Relaxed structures from a DFT study of a neutral Sc atom on Al's site in H-covered AlN(0001)

They can include metastable forms and reference structures, such as a clean host or a free molecule. Learned potentials proposed many of the starting structures, and made any amorphous part.

A slab (Al59B3F9H18N60Sc), relaxed in r2SCAN+rVV10 with the first 45 atoms held:
150
Lattice="10.7519 0 0 -5.3759 9.3114 0 0 0 27.5" pbc="T T F"
F 0.502 0.077 6
F 2.504 1.078 6
F 7.746 1.948 6
F 5.878 3.181 6
F 7.88 4.182 6
F 2.37 5.052 6
F 0.502 6.285 6
F 2.504 7.286 6
F -3.006 8.156 6
B 1.792 0 6.457
B 7.168 3.104 6.457
B 1.792 6.208 6.457
H 7.168 0 6.987
H -0.896 1.552 6.987
H 4.48 1.552 6.987
H 1.792 3.104 6.987
H -0.896 4.656 6.987
H 4.48 4.656 6.987
H -3.584 6.208 6.987
H -0.896 7.76 6.987
H 4.48 7.76 6.987
N 1.792 0 7.997
N 7.168 0 7.997
N -0.896 1.552 7.997
N 4.48 1.552 7.997
N 1.792 3.104 7.997
N 7.168 3.104 7.997
N -0.896 4.656 7.997
N 4.48 4.656 7.997
N -3.584 6.208 7.997
N 1.792 6.208 7.997
N -0.896 7.76 7.997
N 4.48 7.76 7.997
Al 3.584 0 8.585
Al 8.96 0 8.585
Al 0.896 1.552 8.585
Al 6.272 1.552 8.585
Al -1.792 3.104 8.585
Al 3.584 3.104 8.585
Al 0.896 4.656 8.585
Al 6.272 4.656 8.585
Al -1.792 6.208 8.585
Al 3.584 6.208 8.585
Al -4.48 7.76 8.585
Al 0.896 7.76 8.585
N 3.59 -0.001 10.471
N 8.96 0.002 10.464
N 6.269 1.545 10.472
N 0.89 1.555 10.474
N -1.784 3.102 10.472
N 3.585 3.102 10.463
N 0.89 4.649 10.47
N 6.271 4.66 10.471
N -1.79 6.208 10.466
N 3.592 6.209 10.467
N 0.891 7.77 10.471
N 6.268 7.755 10.47
Al 7.169 0.001 11.098
Al 4.482 1.546 11.093
Al -0.897 1.552 11.1
Al 1.789 3.103 11.086
Al 7.171 3.101 11.079
Al -0.898 4.651 11.096
Al 4.481 4.659 11.088
Al 1.791 6.21 11.068
Al 7.166 6.209 11.089
Al -0.895 7.764 11.097
Al 4.48 7.761 11.091
Al -3.582 9.31 11.082
N 1.79 6.213 12.949
N 7.175 0.002 12.978
N 4.481 1.545 12.971
N 9.853 1.549 12.984
N 1.791 3.105 12.96
N 7.175 3.097 12.971
N -0.904 4.651 12.978
N 4.481 4.658 12.963
N -3.584 6.211 12.963
N -0.898 7.764 12.979
N 4.476 7.765 12.966
N -3.58 9.308 12.976
Al 3.586 0.003 13.607
Al 6.271 1.549 13.591
Al 0.899 1.554 13.578
Al 3.585 3.102 13.566
Al 8.961 3.097 13.607
Al 0.9 4.663 13.567
Al 6.278 4.656 13.57
Al -1.799 6.211 13.581
Al 3.579 6.214 13.576
Al 0.901 7.762 13.585
Al 6.262 7.753 13.587
Al 3.586 9.306 13.609
N 3.585 3.103 15.429
N 0.897 4.67 15.436
N 6.285 4.652 15.44
N 3.575 6.214 15.449
N 3.586 0.005 15.517
N 0.905 1.557 15.457
N 6.264 1.55 15.474
N -1.782 3.089 15.522
N -1.801 6.213 15.456
N 6.251 7.745 15.467
N 0.9 7.77 15.46
N 3.592 9.305 15.497
Al 4.479 4.653 16.031
Al -3.619 9.297 16.049
Al 7.169 0.002 16.124
Al -0.858 1.516 16.1
Al 4.48 1.599 16.107
Al 1.807 3.128 16.067
Al 7.141 3.101 16.069
Al -0.878 4.687 16.054
Al 1.789 6.216 16.082
Al 7.16 6.202 16.104
Al -0.877 7.734 16.075
Al 4.466 7.737 16.136
N 1.773 3.163 17.911
N -0.912 4.679 17.94
N 4.515 4.669 17.856
N 1.758 6.224 17.944
N -3.611 9.287 17.928
N 7.178 0.012 17.99
N -0.825 1.544 18.034
N 4.472 1.551 18.015
N 7.178 3.085 17.967
N 7.16 6.196 17.976
N -0.902 7.742 17.971
N 4.45 7.724 18.033
Al -1.77 3.102 18.224
Al -1.81 9.298 18.224
Al 1.015 1.583 18.605
Al 0.868 4.686 18.611
Al 6.256 4.65 18.586
Al 3.544 6.135 18.555
Al 6.278 1.532 18.67
Al -1.823 6.204 18.664
Al 6.256 7.732 18.662
Al 0.904 7.77 18.657
Al 3.579 9.294 18.7
Sc 3.542 3.251 18.978
H 3.356 5.351 20.009
H 1.742 1.688 20.083
H 5.956 4.419 20.148
H 0.856 4.481 20.192
H -1.81 6.135 20.246
H -4.416 7.822 20.244
H 0.888 7.758 20.242
H 8.975 0.085 20.283
H 6.127 1.637 20.254

A slab (Al59B3F9H18N60Sc), relaxed in r2SCAN+rVV10 with the first 45 atoms held:
150
Lattice="10.7519 0 0 -5.3759 9.3114 0 0 0 27.5" pbc="T T F"
F 0.502 0.077 6
F 2.504 1.078 6
F 7.746 1.948 6
F 5.878 3.181 6
F 7.88 4.182 6
F 2.37 5.052 6
F 0.502 6.285 6
F 2.504 7.286 6
F -3.006 8.156 6
B 1.792 0 6.457
B 7.168 3.104 6.457
B 1.792 6.208 6.457
H 7.168 0 6.987
H -0.896 1.552 6.987
H 4.48 1.552 6.987
H 1.792 3.104 6.987
H -0.896 4.656 6.987
H 4.48 4.656 6.987
H -3.584 6.208 6.987
H -0.896 7.76 6.987
H 4.48 7.76 6.987
N 1.792 0 7.997
N 7.168 0 7.997
N -0.896 1.552 7.997
N 4.48 1.552 7.997
N 1.792 3.104 7.997
N 7.168 3.104 7.997
N -0.896 4.656 7.997
N 4.48 4.656 7.997
N -3.584 6.208 7.997
N 1.792 6.208 7.997
N -0.896 7.76 7.997
N 4.48 7.76 7.997
Al 3.584 0 8.585
Al 8.96 0 8.585
Al 0.896 1.552 8.585
Al 6.272 1.552 8.585
Al -1.792 3.104 8.585
Al 3.584 3.104 8.585
Al 0.896 4.656 8.585
Al 6.272 4.656 8.585
Al -1.792 6.208 8.585
Al 3.584 6.208 8.585
Al -4.48 7.76 8.585
Al 0.896 7.76 8.585
N 3.592 0 10.467
N 8.962 0 10.467
N 6.27 1.546 10.47
N 0.89 1.56 10.47
N -1.784 3.104 10.471
N 3.584 3.106 10.463
N 0.891 4.651 10.474
N 6.267 4.66 10.474
N -1.792 6.206 10.463
N 3.592 6.208 10.471
N 0.894 7.765 10.47
N 6.266 7.751 10.47
Al 1.791 0 11.068
Al 7.166 0 11.092
Al -0.896 1.556 11.097
Al 4.481 1.551 11.088
Al 1.79 3.104 11.092
Al 7.171 3.103 11.078
Al -0.897 4.652 11.097
Al 4.479 4.659 11.097
Al 1.795 6.208 11.078
Al 7.166 6.207 11.092
Al -0.895 7.76 11.088
Al 4.48 7.755 11.097
N 1.791 0 12.95
N 7.17 0 12.968
N -0.898 1.556 12.98
N 4.48 1.554 12.961
N 1.793 3.104 12.968
N 7.173 3.103 12.97
N -0.9 4.653 12.98
N 4.476 4.659 12.98
N -3.583 6.207 12.968
N 1.797 6.209 12.97
N -0.896 7.757 12.961
N 4.478 7.756 12.98
Al 3.582 0 13.572
Al 8.959 0 13.584
Al 0.902 1.548 13.581
Al 6.268 1.55 13.581
Al 3.584 3.098 13.586
Al 8.958 3.104 13.607
Al 0.898 4.656 13.579
Al 6.274 4.655 13.579
Al -1.793 6.213 13.586
Al 3.582 6.208 13.607
Al -4.474 7.763 13.581
Al 0.893 7.761 13.581
N 3.584 0 15.439
N 8.965 0 15.46
N 0.905 1.549 15.456
N 6.266 1.546 15.457
N -1.792 3.104 15.521
N 3.582 3.095 15.46
N 0.894 4.661 15.457
N 6.27 4.651 15.457
N -1.794 6.216 15.459
N 3.584 6.208 15.52
N -4.471 7.762 15.457
N 0.89 7.765 15.457
Al 1.814 0 16.093
Al 7.169 0 16.09
Al -0.868 1.523 16.074
Al 4.47 1.533 16.093
Al 1.791 3.105 16.09
Al 7.129 3.095 16.075
Al 4.492 4.618 16.074
Al -0.884 4.693 16.074
Al 1.753 6.216 16.075
Al 7.167 6.207 16.09
Al -0.907 7.779 16.092
Al 4.507 7.788 16.074
N 1.772 0 17.947
N 7.185 0 17.946
N 4.491 1.569 17.948
N 1.783 3.119 17.946
N 7.159 6.192 17.946
N -0.886 7.742 17.947
N -0.885 1.545 17.978
N 7.157 3.099 17.979
N 4.482 4.643 17.978
N -0.894 4.668 17.978
N 1.781 6.213 17.979
N 4.491 7.766 17.979
Al -1.792 3.104 18.222
Al 3.584 6.207 18.223
Al 6.27 1.527 18.624
Al 0.919 1.563 18.624
Al 3.564 3.089 18.623
Al -1.812 6.222 18.622
Al -4.457 7.749 18.623
Al 0.894 7.785 18.624
Al 8.943 0 18.664
Al 0.905 4.641 18.665
Al 6.28 4.67 18.665
Sc 3.584 -0.001 18.939
H 8.95 -0.001 20.248
H 6.112 1.415 20.207
H 1.098 1.481 20.207
H 3.545 2.897 20.206
H 0.901 4.647 20.249
H 6.277 4.666 20.249
H -1.831 6.417 20.205
H -4.277 7.831 20.206
H 0.732 7.9 20.206

A slab (Al59B3F9H18N60Sc), relaxed in r2SCAN+rVV10 with the first 45 atoms held:
150
Lattice="10.7519 0 0 -5.3759 9.3114 0 0 0 27.5" pbc="T T F"
F 0.502 0.077 6
F 2.504 1.078 6
F 7.746 1.948 6
F 5.878 3.181 6
F 7.88 4.182 6
F 2.37 5.052 6
F 0.502 6.285 6
F 2.504 7.286 6
F -3.006 8.156 6
B 1.792 0 6.457
B 7.168 3.104 6.457
B 1.792 6.208 6.457
H 7.168 0 6.987
H -0.896 1.552 6.987
H 4.48 1.552 6.987
H 1.792 3.104 6.987
H -0.896 4.656 6.987
H 4.48 4.656 6.987
H -3.584 6.208 6.987
H -0.896 7.76 6.987
H 4.48 7.76 6.987
N 1.792 0 7.997
N 7.168 0 7.997
N -0.896 1.552 7.997
N 4.48 1.552 7.997
N 1.792 3.104 7.997
N 7.168 3.104 7.997
N -0.896 4.656 7.997
N 4.48 4.656 7.997
N -3.584 6.208 7.997
N 1.792 6.208 7.997
N -0.896 7.76 7.997
N 4.48 7.76 7.997
Al 3.584 0 8.585
Al 8.96 0 8.585
Al 0.896 1.552 8.585
Al 6.272 1.552 8.585
Al -1.792 3.104 8.585
Al 3.584 3.104 8.585
Al 0.896 4.656 8.585
Al 6.272 4.656 8.585
Al -1.792 6.208 8.585
Al 3.584 6.208 8.585
Al -4.48 7.76 8.585
Al 0.896 7.76 8.585
N 3.593 0.002 10.474
N 8.962 0 10.463
N 6.266 1.545 10.476
N 0.89 1.557 10.469
N -1.782 3.103 10.468
N 3.585 3.103 10.469
N 0.891 4.651 10.47
N 6.268 4.663 10.469
N -1.792 6.207 10.463
N 3.59 6.209 10.468
N 0.892 7.764 10.469
N 6.268 7.753 10.47
Al 1.79 0 11.074
Al 4.48 1.549 11.109
Al -0.896 1.554 11.097
Al 1.785 3.104 11.088
Al 7.173 3.107 11.071
Al -0.896 4.653 11.095
Al 4.481 4.663 11.09
Al -3.585 6.209 11.091
Al 1.793 6.208 11.078
Al -0.895 7.76 11.093
Al 4.48 7.757 11.095
Al 1.793 9.307 11.088
N 4.479 1.552 13.006
N 9.854 1.552 12.979
N 1.781 3.104 12.96
N 7.179 3.111 12.955
N -0.899 4.654 12.974
N 4.48 4.668 12.966
N -3.582 6.209 12.967
N 1.794 6.207 12.969
N -0.895 7.754 12.97
N 4.478 7.757 12.973
N -3.588 9.31 12.96
N 1.8 9.3 12.96
Al 6.302 1.55 13.566
Al 0.899 1.551 13.588
Al -1.788 3.104 13.601
Al 3.566 3.127 13.571
Al 0.894 4.657 13.586
Al 6.274 4.656 13.574
Al -1.795 6.204 13.589
Al 3.58 6.213 13.601
Al 0.896 7.76 13.588
Al 6.271 7.757 13.583
Al -1.805 9.292 13.592
Al 3.586 9.309 13.591
N 6.411 1.547 15.42
N 3.51 3.221 15.424
N 0.906 1.548 15.47
N -1.765 3.107 15.505
N 6.268 4.648 15.453
N 0.878 4.672 15.463
N -1.801 6.187 15.463
N 3.572 6.233 15.504
N 6.259 7.742 15.46
N 0.889 7.766 15.47
N -1.85 9.212 15.473
N 3.607 9.303 15.466
Al -0.875 1.524 16.085
Sc 4.501 1.586 16.139
Al 1.764 3.129 16.118
Al 7.179 3.113 16.07
Al -0.886 4.678 16.088
Al 4.483 4.67 16.069
Al 1.758 6.212 16.086
Al 7.163 6.2 16.105
Al -0.899 7.712 16.094
Al 4.495 7.779 16.087
Al -3.624 9.284 16.095
Al 1.828 9.3 16.117
N 9.859 1.533 17.983
N 1.789 3.099 17.977
N 7.148 3.091 17.961
N 4.479 4.633 17.96
N -0.901 4.653 17.978
N 1.774 6.2 17.984
N 7.16 6.195 17.959
N -0.903 7.735 17.985
N 4.48 7.753 17.978
N -3.602 9.293 17.986
N 1.788 9.307 17.976
N 4.466 1.528 18.239
Al 8.951 3.092 18.261
Al 3.578 6.194 18.263
Al -1.817 9.268 18.395
Al 0.906 1.559 18.679
Al 0.892 4.631 18.688
Al 6.275 4.661 18.659
Al -1.826 6.188 18.679
Al 6.271 7.72 18.68
Al 0.897 7.772 18.679
Al 3.564 9.296 18.687
Al 6.323 1.527 18.769
Al 3.536 3.136 18.768
H 6.259 4.634 20.237
H 0.948 1.545 20.259
H 6.545 1.597 20.329
H 3.485 3.363 20.328
H 0.845 4.654 20.264
H -1.825 6.21 20.258
H -4.462 7.731 20.259
H 0.863 7.802 20.259
H 3.607 9.266 20.263

A slab (Al59B3F9H18N60Sc), relaxed in r2SCAN+rVV10 with the first 45 atoms held:
150
Lattice="10.7519 0 0 -5.3759 9.3114 0 0 0 27.5" pbc="T T F"
F 0.502 0.077 6
F 2.504 1.078 6
F 7.746 1.948 6
F 5.878 3.181 6
F 7.88 4.182 6
F 2.37 5.052 6
F 0.502 6.285 6
F 2.504 7.286 6
F -3.006 8.156 6
B 1.792 0 6.457
B 7.168 3.104 6.457
B 1.792 6.208 6.457
H 7.168 0 6.987
H -0.896 1.552 6.987
H 4.48 1.552 6.987
H 1.792 3.104 6.987
H -0.896 4.656 6.987
H 4.48 4.656 6.987
H -3.584 6.208 6.987
H -0.896 7.76 6.987
H 4.48 7.76 6.987
N 1.792 0 7.997
N 7.168 0 7.997
N -0.896 1.552 7.997
N 4.48 1.552 7.997
N 1.792 3.104 7.997
N 7.168 3.104 7.997
N -0.896 4.656 7.997
N 4.48 4.656 7.997
N -3.584 6.208 7.997
N 1.792 6.208 7.997
N -0.896 7.76 7.997
N 4.48 7.76 7.997
Al 3.584 0 8.585
Al 8.96 0 8.585
Al 0.896 1.552 8.585
Al 6.272 1.552 8.585
Al -1.792 3.104 8.585
Al 3.584 3.104 8.585
Al 0.896 4.656 8.585
Al 6.272 4.656 8.585
Al -1.792 6.208 8.585
Al 3.584 6.208 8.585
Al -4.48 7.76 8.585
Al 0.896 7.76 8.585
N 6.269 1.546 10.47
N 0.893 1.56 10.477
N -1.785 3.104 10.467
N 3.583 3.104 10.47
N 0.893 4.648 10.477
N 6.269 4.661 10.47
N -1.791 6.209 10.463
N 3.593 6.209 10.467
N 0.891 7.766 10.469
N 6.267 7.753 10.469
N -1.783 9.31 10.467
N 3.585 9.31 10.463
Al 7.166 0 11.089
Al 4.482 1.545 11.092
Al 9.852 1.555 11.092
Al 1.79 3.104 11.109
Al 7.17 3.104 11.077
Al -0.9 4.653 11.091
Al 4.482 4.663 11.092
Al 1.796 6.211 11.073
Al 7.166 6.208 11.089
Al -0.896 7.763 11.097
Al 4.48 7.756 11.096
Al -3.58 9.308 11.073
N 7.169 0 12.962
N 4.484 1.541 12.968
N 9.843 1.553 12.968
N 1.793 3.104 13.005
N 7.172 3.104 12.967
N -0.909 4.655 12.968
N 4.484 4.667 12.968
N -3.582 6.207 12.962
N 1.8 6.218 12.958
N -0.899 7.762 12.978
N 4.478 7.757 12.978
N -3.576 9.301 12.957
Al 3.581 0.001 13.603
Al 0.883 1.526 13.571
Al 6.279 1.549 13.581
Al -1.792 3.104 13.604
Al 3.612 3.104 13.576
Al 0.883 4.682 13.571
Al 6.279 4.659 13.581
Al -1.799 6.21 13.587
Al 3.582 6.206 13.604
Al 0.898 7.765 13.581
Al 6.274 7.754 13.581
Al 3.577 9.308 13.587
N 0.826 1.428 15.426
N 3.726 3.104 15.43
N 0.826 4.779 15.426
N 3.579 0.009 15.513
N 6.301 1.544 15.457
N -1.782 3.104 15.513
N 6.301 4.663 15.457
N -1.813 6.228 15.46
N 3.579 6.199 15.512
N 6.266 7.731 15.457
N 0.89 7.788 15.457
N 3.563 9.291 15.46
Al 7.168 0 16.116
Al 9.841 1.497 16.088
Al 4.536 1.566 16.088
Sc 1.791 3.104 16.141
Al 7.147 3.104 16.078
Al 4.536 4.642 16.088
Al -0.91 4.711 16.088
Al -3.584 6.208 16.115
Al 1.753 6.248 16.089
Al -0.885 7.742 16.078
Al 4.491 7.777 16.078
Al -3.624 9.27 16.089
N 7.168 0 17.968
N -0.89 1.539 17.985
N 4.489 1.563 17.985
N 7.158 3.104 17.968
N 4.489 4.645 17.985
N -0.89 4.668 17.985
N -3.584 6.208 17.968
N 1.779 6.209 17.986
N -0.89 7.751 17.967
N 4.486 7.768 17.967
N -3.597 9.31 17.986
Al 3.584 0 18.25
Al -1.791 3.104 18.249
N 1.792 3.104 18.169
Al 3.585 6.208 18.251
Al 6.292 1.534 18.685
Al 6.292 4.673 18.685
Al -1.817 6.216 18.683
Al 6.278 7.733 18.684
Al 0.902 7.786 18.685
Al 3.559 9.303 18.683
Al 0.889 1.538 18.759
Al 3.6 3.104 18.758
Al 0.889 4.669 18.759
H 0.822 1.424 20.331
H 6.306 1.555 20.261
H 3.732 3.104 20.33
H 6.307 4.653 20.261
H 0.822 4.784 20.331
H -1.806 6.239 20.26
H 6.252 7.731 20.261
H 0.876 7.788 20.261
H 3.57 9.28 20.26

A slab (Al59B3F9H18N60Sc), relaxed in r2SCAN+rVV10 with the first 45 atoms held:
150
Lattice="10.7519 0 0 -5.3759 9.3114 0 0 0 27.5" pbc="T T F"
F 0.502 0.077 6
F 2.504 1.078 6
F 7.746 1.948 6
F 5.878 3.181 6
F 7.88 4.182 6
F 2.37 5.052 6
F 0.502 6.285 6
F 2.504 7.286 6
F -3.006 8.156 6
B 1.792 0 6.457
B 7.168 3.104 6.457
B 1.792 6.208 6.457
H 7.168 0 6.987
H -0.896 1.552 6.987
H 4.48 1.552 6.987
H 1.792 3.104 6.987
H -0.896 4.656 6.987
H 4.48 4.656 6.987
H -3.584 6.208 6.987
H -0.896 7.76 6.987
H 4.48 7.76 6.987
N 1.792 0 7.997
N 7.168 0 7.997
N -0.896 1.552 7.997
N 4.48 1.552 7.997
N 1.792 3.104 7.997
N 7.168 3.104 7.997
N -0.896 4.656 7.997
N 4.48 4.656 7.997
N -3.584 6.208 7.997
N 1.792 6.208 7.997
N -0.896 7.76 7.997
N 4.48 7.76 7.997
Al 3.584 0 8.585
Al 8.96 0 8.585
Al 0.896 1.552 8.585
Al 6.272 1.552 8.585
Al -1.792 3.104 8.585
Al 3.584 3.104 8.585
Al 0.896 4.656 8.585
Al 6.272 4.656 8.585
Al -1.792 6.208 8.585
Al 3.584 6.208 8.585
Al -4.48 7.76 8.585
Al 0.896 7.76 8.585
N 8.961 0 10.464
N 0.883 1.548 10.464
N 6.28 1.543 10.465
N -1.784 3.104 10.473
N 3.584 3.104 10.498
N 0.884 4.659 10.464
N 6.279 4.664 10.465
N -1.791 6.208 10.463
N 3.588 6.22 10.463
N 0.892 7.765 10.475
N 6.268 7.753 10.475
N -1.788 9.3 10.463
Al 1.794 0 11.08
Al 4.498 1.518 11.08
Al 9.849 1.553 11.101
Al 1.754 3.104 11.075
Al 7.17 3.104 11.08
Al -0.902 4.655 11.101
Al 4.498 4.69 11.079
Al -3.581 6.212 11.097
Al 1.794 6.208 11.08
Al -0.895 7.756 11.101
Al 4.482 7.763 11.101
Al 1.795 9.306 11.097
N 4.554 1.417 12.937
N 1.638 3.104 12.928
N 4.554 4.791 12.937
N 1.801 0.008 12.975
N 9.825 1.548 12.983
N 7.163 3.104 12.975
N -0.927 4.66 12.983
N -3.563 6.229 12.974
N 1.801 6.199 12.975
N -0.89 7.734 12.983
N 4.487 7.785 12.982
N 1.813 9.29 12.974
Al 8.958 0 13.603
Al 0.858 1.541 13.592
Al 6.303 1.522 13.591
Sc 3.581 3.104 13.56
Al 8.951 3.104 13.61
Al 0.858 4.666 13.592
Al 6.303 4.686 13.591
Al -1.794 6.208 13.602
Al 3.594 6.248 13.611
Al -4.474 7.766 13.591
Al 0.902 7.753 13.591
Al -1.782 9.272 13.61
N 8.96 0 15.478
N 6.275 1.547 15.472
N 0.895 1.554 15.474
N -1.793 3.104 15.517
N 0.895 4.654 15.474
N 6.275 4.66 15.472
N -1.792 6.208 15.478
N 3.588 6.21 15.518
N -4.476 7.761 15.47
N 0.9 7.758 15.471
N -1.788 9.31 15.518
N 3.586 3.104 15.597
Al 1.768 0.002 16.097
Al 9.867 1.528 16.099
Al 4.505 1.561 16.131
Al 7.139 3.104 16.093
Al 4.505 4.646 16.131
Al -0.884 4.679 16.099
Al -3.582 6.211 16.128
Al 1.769 6.206 16.098
Al -0.879 7.734 16.098
Al 4.497 7.785 16.098
Al 1.794 9.308 16.128
Al 1.777 3.104 16.162
N 1.782 0.001 17.991
N 4.491 1.546 18.021
N 9.858 1.544 17.99
N 1.778 3.104 18.012
N 7.153 3.104 17.983
N -0.894 4.664 17.99
N 4.491 4.661 18.021
N -3.584 6.209 17.981
N 1.782 6.207 17.991
N -0.889 7.747 17.987
N 4.486 7.772 17.987
N 1.792 9.31 17.981
Al 8.955 3.104 18.27
Al 3.582 6.217 18.292
Al -1.794 9.302 18.291
Al 8.938 0 18.693
Al 6.292 1.532 18.707
Al 0.899 1.565 18.709
Al 3.563 3.104 18.701
Al 0.899 4.643 18.709
Al 6.291 4.676 18.707
Al -1.814 6.208 18.693
Al -4.47 7.741 18.693
Al 0.906 7.778 18.693
H 0.882 1.534 20.287
H 6.326 1.554 20.284
H 3.576 3.105 20.28
H 0.884 4.674 20.287
H 6.325 4.654 20.284
H -1.802 6.219 20.271
H 6.272 7.742 20.271
H 0.896 7.777 20.271
H 3.576 9.299 20.271

A slab (Al59B3F9H18N60Sc), relaxed in r2SCAN+rVV10 with the first 45 atoms held:
150
Lattice="10.7519 0 0 -5.3759 9.3114 0 0 0 27.5" pbc="T T F"
F 0.502 0.077 6
F 2.504 1.078 6
F 7.746 1.948 6
F 5.878 3.181 6
F 7.88 4.182 6
F 2.37 5.052 6
F 0.502 6.285 6
F 2.504 7.286 6
F -3.006 8.156 6
B 1.792 0 6.457
B 7.168 3.104 6.457
B 1.792 6.208 6.457
H 7.168 0 6.987
H -0.896 1.552 6.987
H 4.48 1.552 6.987
H 1.792 3.104 6.987
H -0.896 4.656 6.987
H 4.48 4.656 6.987
H -3.584 6.208 6.987
H -0.896 7.76 6.987
H 4.48 7.76 6.987
N 1.792 0 7.997
N 7.168 0 7.997
N -0.896 1.552 7.997
N 4.48 1.552 7.997
N 1.792 3.104 7.997
N 7.168 3.104 7.997
N -0.896 4.656 7.997
N 4.48 4.656 7.997
N -3.584 6.208 7.997
N 1.792 6.208 7.997
N -0.896 7.76 7.997
N 4.48 7.76 7.997
Al 3.584 0 8.585
Al 8.96 0 8.585
Al 0.896 1.552 8.585
Al 6.272 1.552 8.585
Al -1.792 3.104 8.585
Al 3.584 3.104 8.585
Al 0.896 4.656 8.585
Al 6.272 4.656 8.585
Al -1.792 6.208 8.585
Al 3.584 6.208 8.585
Al -4.48 7.76 8.585
Al 0.896 7.76 8.585
N 3.591 0 10.495
N 8.961 0 10.467
N 6.277 1.547 10.466
N 0.885 1.565 10.466
N -1.784 3.104 10.468
N 3.582 3.112 10.46
N 0.892 4.65 10.474
N 6.267 4.661 10.474
N -1.794 6.199 10.46
N 3.591 6.208 10.468
N 6.262 7.746 10.466
N 0.9 7.764 10.466
Al 1.768 0 11.064
Al 7.166 0 11.094
Al 4.493 1.571 11.084
Al 9.85 1.556 11.098
Al 1.79 3.103 11.094
Al 7.173 3.108 11.079
Al -0.894 4.648 11.098
Al 4.481 4.664 11.098
Al 1.797 6.204 11.079
Al 7.166 6.208 11.094
Al -0.884 7.741 11.084
Al 4.475 7.755 11.098
N 1.664 0 12.933
N 4.543 1.663 12.944
N -0.833 7.648 12.944
N 7.161 0 12.975
N 9.828 1.559 12.98
N 1.797 3.097 12.975
N 7.189 3.123 12.969
N -0.89 4.629 12.98
N 4.486 4.683 12.98
N -3.579 6.214 12.975
N 1.813 6.188 12.97
N 4.452 7.752 12.98
Al 8.95 0 13.594
Al 0.86 1.563 13.587
Al 6.302 1.578 13.587
Al 3.591 3.142 13.592
Al 8.958 3.104 13.611
Al 0.902 4.649 13.589
Al 6.277 4.662 13.589
Al -1.785 6.17 13.592
Al 3.582 6.208 13.611
Al 0.926 7.733 13.587
Al 6.236 7.748 13.587
Sc 3.581 0 13.653
N 8.955 0 15.47
N 0.893 1.552 15.467
N 6.275 1.556 15.468
N -1.792 3.104 15.512
N 3.586 3.107 15.471
N 0.899 4.652 15.468
N 6.275 4.659 15.467
N -1.79 6.204 15.471
N 3.584 6.208 15.512
N 0.899 7.756 15.468
N 6.269 7.76 15.467
N 3.584 0 15.754
Al 1.714 0 16.148
Al 7.165 0 16.127
Al 9.862 1.53 16.095
Al 4.52 1.62 16.148
Al 1.793 3.102 16.127
Al 7.147 3.11 16.096
Al 4.496 4.64 16.096
Al -0.879 4.671 16.096
Al -3.583 6.21 16.127
Al 1.771 6.201 16.096
Al -0.856 7.692 16.148
Al 4.486 7.781 16.096
N 1.75 0 18.026
N 7.161 0 17.98
N 9.857 1.543 17.982
N 4.501 1.588 18.025
N 1.795 3.098 17.98
N 7.16 3.108 17.983
N -0.888 4.66 17.983
N 4.488 4.651 17.983
N -3.581 6.213 17.98
N 1.785 6.204 17.983
N -0.875 7.723 18.025
N 4.481 7.768 17.983
Al 3.584 0 18.126
Al -1.792 3.104 18.278
Al 3.584 6.208 18.278
Al 8.936 0 18.688
Al 6.292 1.539 18.715
Al 0.897 1.576 18.715
Al 3.563 3.115 18.714
Al 0.908 4.635 18.689
Al 6.284 4.677 18.689
Al -1.813 6.196 18.714
Al 6.273 7.736 18.715
Al 0.916 7.772 18.715
H 8.97 0 20.265
H 0.851 1.612 20.291
H 6.345 1.56 20.291
H 3.554 3.171 20.29
H 6.267 4.648 20.266
H 0.891 4.663 20.266
H -1.822 6.138 20.29
H 6.228 7.698 20.291
H 0.971 7.751 20.291
